magnesium hafnium platinum antimonide MgHfPt2Sb2 in #122, (110) face, film thickness 4.5 Å by GGA-PBEsol -> theoretical lowest direct band-gap energy E_dir 0.166 eV